Calculated properties

crystal, case, method, remark, A_iso(²⁹Si) [MHz], anisotropic part b of the silicon-29 hyperfine interaction (where A∥ = a + 2b) [MHz]
diamond cubic elemental silicon, "interstitial vanadium next to a substitutional gold dopant, charge 0, spin 1, about C3v symmetry, nucleus: Si with 4 Si at 2.35 to 2.36 Å, 8.22 Å from the atom with the most spin, mean of 3 alike", PBEsol on HSE06 geometries, the isotropic part lacks core polarization, 2.69, 0.55
beta-carborundum, "silicon self-interstitial (Si_i), 3C polytype, charge +3, spin 1/2, about C3v symmetry, nucleus: Si with 4 C at 1.81 to 2.01 Å and 1 Si at 2.40 Å, 2.4 Å from the atom with the most spin, mean of 3 alike", PBEsol on HSE06 geometries, the cell is far too small for this state; the isotropic part lacks core polarization, -4.81, -2.42
low quartz (silicon(IV) oxide), "sulfur–germanium complex (S_O–Ge_Si), charge +1, spin 1/2, about C1 symmetry, nucleus: Si with 3 O at 1.58 to 1.59 Å and 1 S at 2.18 Å, 2.18 Å from the atom with the most spin", r2SCAN on HSE06 geometries, the isotropic part lacks core polarization, 21.0, 0.59